r2SCAN+rVV10 gives a ferroelectric Pca2_1 Hf0.5Zr0.5O2(111) film sandwiched between Ru(0001) electrodes under short-circuit conditions (6 cation planes thick, ordered alloy, hcp Ru strained to fit the film, abrupt single-domain model, polarization counted from cubic fluorite, with 1/2 O removed and 1/2 N added for each outermost cation at its top interface, polarized toward the top interface, at the interface that the polarization points away from) (remark: not checked against measurements) an area-normalised count of contacts from film oxygen to electrode ruthenium of 11.0 per nm², a minimum d(O–Ru) across the interface (film O, electrode Ru) of 1.98 Å, a mean contact distance between the film's oxygen and the electrode's ruthenium atoms of 2.19 Å, an area-normalised count of contacts from film zirconium to electrode ruthenium of 17.7 per nm², a minimum d(Zr–Ru) across the interface (film Zr, electrode Ru) of 2.95 Å and a mean contact distance between the film's zirconium and the electrode's ruthenium atoms of 3.43 Å.
r2SCAN with semicore states predicts that an O atom (bonded to 4 In at 2.16 to 2.28 Å) in amorphous multicomponent oxide with In, Ga and Zn cations in a mole ratio of 4:1:1 (non-defective cell, melt-quench realization 2) (remark: such values missed their lab check; a learned potential made the glass) has a C_Q (e²qQ/h) of ¹⁷O of 2.68 MHz.
rev-vdW-DF2 gives gaseous WSF4 in the saturated vapor over solid WSF4 (chain structure, space group Pca21, 8 formula units per primitive cell) (remark: this method missed its lab check on differences between like compounds; melting and decomposition are ignored; this functional's sublimation energies depend on the pseudopotentials) a mole fraction in the saturated vapor at a total pressure of 1 Torr of 1.
r2SCAN+rVV10 gives Sc/V co-doped tetragonal ZrO2 (P42/nmc) with 9.38% Sc and 9.38% V on the cation sites (unstressed, disorder represented by a single Zr26Sc3V3O64 quasirandom cell) (remark: not checked against measurements) a minimum pseudocubic lattice parameter of 5.050 Å, a median of the three pseudocubic lattice parameters of 5.090 Å and a longest pseudocubic axis of 5.204 Å.
PBEsol gives tetragonal (P42/nmc) HfO2 with Ti on 6.25% of the cation sites (clamped to the polar phase's (111) plane at -3% biaxial strain, in its own lowest orientation, one quasi-random Hf30Ti2O64 cell) (remark: not checked against measurements; the tetragonal cell is distorted, and is tetragonal only on average) a minimum pseudocubic lattice parameter of 5.063 Å, a median of the three pseudocubic lattice parameters of 5.077 Å and a longest pseudocubic axis of 5.295 Å.
r2SCAN+rVV10 predicts that a free-standing (100) film of 7 cation layers cut from polar orthorhombic (Pca21) HfO2 (polar axis c, bare) (remark: the same calculation in HSE06 missed its lab check; the k-mesh can miss a band edge) has an average bulk-referenced IP of the two surfaces of 8.05 eV.
RPBE-D3//r2SCAN+rVV10 gives SiMe3(OH) adsorbed on a free monolayer of MoS2 (molecular adsorption, coverage 0.72 nm⁻²) (remark: not checked against measurements) an adsorbate binding energy Eb (more negative = stronger binding) of -0.41 eV.
r2SCAN-D4//ωB97X-D3(BJ) predicts that the gas-phase dissociative ionization e⁻ + MgH(vinyl) → Mg(vinyl)⁺ + H + 2 e⁻ (remark: not checked against measurements) has a 0 K thermochemical threshold energy of 9.63 eV.
r2SCAN + T-matrix and Boltzmann transport gives a Na interstitial in Ge-I (defect charge +1, concentration 1e20 cm⁻³, carrier-phonon scattering not included) (remark: this method missed its lab check on dopants that give free carriers) an average rate of phonon scattering by defects at 0.5 THz of 0.0069 ns⁻¹, an average rate of phonon scattering by defects at 1 THz of 0.13 ns⁻¹, an average rate of phonon scattering by defects at 1.5 THz of 0.99 ns⁻¹, an average rate of phonon scattering by defects at 2 THz of 14 ns⁻¹, an average rate of phonon scattering by defects at 3 THz of 63 ns⁻¹ and an average rate of phonon scattering by defects at 4 THz of 34 ns⁻¹.
HSE06 on r2SCAN geometries gives an In atom (with a share of the trapped electrons; neighbours O at 2.08, 2.11, 2.21 and 2.42 Å; nearest metal In at 2.91 Å; 3.49 Å from the defect) at interstitial H (charge -1; as a hydroxyl; nearest metals Ga at 2.4 Å, In at 2.4 Å, Zn at 2.6 Å, In at 2.8 Å and In at 3.1 Å) in amorphous multicomponent oxide with In, Ga and Zn cations in a mole ratio of 10:1:1 (remark: such values missed their lab check, which had only other elements; a learned potential made the glass; metals trap two of the electrons, and in HSE06 such forms are almost never as stable as charge +1; includes a lasting rearrangement of the glass; the sign means little, as η is near 1) a quadrupole coupling constant C_Q of ¹¹⁵In of -124 MHz and a quadrupole asymmetry parameter η of 0.96.
transition-state theory on HSE06-D3(BJ)//r2SCAN+rVV10 predicts that the reaction O-H* + Mo(NtBu)2(NMe2)2 → O-Mo(NtBu)(NHtBu)(NMe2)2* (Mo(NtBu)2(NMe2)2 = bis(tert-butylimido)bis(dimethylamido)molybdenum) on methylated amorphous SiO2 with 2.8 Si-CH3/nm² and 1.4 OH/nm² (model of SiOCH) (surface cell area 1.45 nm², p = 10 Pa) (remark: r2SCAN+rVV10 missed its lab check on sticking probabilities; one patch of a glass that a learned potential made; the slab may have a lower form; with estimated vibrations) has a log10 of the surface reaction rate constant relative to the adsorbed state, k in s⁻¹, T = 250 °C of 8.1.
ωB97M-V//PBE0-D3(BJ) gives the gas-phase reaction SnH3(NEtMe) → SnH4 + MeN=CHMe (remark: not checked against measurements) a reaction enthalpy change, ΔH_rxn (298 K) of 58.0 kJ/mol, a Gibbs free energy of reaction at 298 K and 1 bar of 16 kJ/mol, a Gibbs free energy of reaction at 500 K and 1 bar of -13 kJ/mol and a Gibbs free energy of reaction at 700 K and 1 bar of -42 kJ/mol.
optB88-vdW//rev-vdW-DF2 predicts that MoO2(NH3)Cl2* → MoO2(NH2)Cl2* + H* on the Mo/N-terminated β-Mo2N(001) surface (remark: this method puts whole depositions too far uphill) has a ΔEr (each adsorbed species calculated separately) of 0.34 eV.
PBEsol gives isolated Ir_ad on Ta(110) (biaxial tension, ε = 3%) (remark: the same calculation in r2SCAN+rVV10 missed its lab check on metal adatoms) an adatom adsorption energy, E_ads = E(slab+atom) − E(slab) − E(atom) of -8.990 eV.
r2SCAN+rVV10//rev-vdW-DF2 gives CHCCHCCHCO adsorbed on Ru(0001) (remark: the same calculation in rev-vdW-DF2 missed its lab check) an energy of formation from CH4(g), H2O(g) and H2(g) of 6.05 eV.
RPBE on r2SCAN geometries predicts that interstitially incorporated Al in amorphous Hf41Si11N48 (seeded in the largest open-volume sites and relaxed, site-averaged) (remark: the same calculation in r2SCAN missed its lab check; a learned potential made the glass; single hops understate the barrier to diffusion) has an activation energy of the lowest-barrier elementary jump of 1.06 eV and a solution energy at the easiest hop's saddle against bulk Al of 1.76 eV.